| Formula | System | Theory | Remark | Electron optical effective mass along a from the rigid bands of the pristine host at equal carrier density [m_e] | m*_opt along b (rigid-band model of the undoped host at the same electron density) [m_e] | Optical effective mass along the c axis (undoped host, rigid bands, same electron concentration) [m_e] |
|---|---|---|---|---|---|---|
| orthorhombic Pmc2₁ MgZnO2 with F at 1.3×10²¹ cm⁻³ on 3.12% of O sites | ordered alloy, periodic array of neutral dopants, site beside 2 Mg and 2 Zn, at the undoped r2SCAN lattice, site symmetry m, no spin-orbit coupling | LAK on r2SCAN geometries | the same calculation in HSE06 missed its lab check; another form is close in energy, and other methods may prefer it | 0.496 | 0.514 | 0.505 |